Within r2SCAN with HSE06's shift, amorphous Hf0.7Al0.24Ti0.06O1.88 (remark: a learned potential made the glass) is found to have a calculated Tauc gap energy ET of 4.69 eV and a n (λ = 633 nm) of 2.033.

Within r2SCAN with HSE06's shift, amorphous Ge0.27As0.22Se0.51 (remark: a learned potential made the glass; this method failed a lab check: Tauc gap, between like materials) is found to have a calculated Tauc gap energy ET of 1.25 eV.